Computed values

We ran r²SCAN (VASP) on interstitial O atom at an intrinsic stacking fault (ISF) on (111) in Ge (Fd-3m) (charge state 0, relative to its most stable bulk site) (remark: not checked against measurements) and found that its E_site at d = 0.1 Å from the fault center (next to 2 Ge) is -0.103 eV, its E_site at d = 1.7 Å from the fault center (next to 2 Ge) is -0.061 eV and its E_site at d = 3.0 Å from the fault center (next to 2 Ge) is -0.051 eV.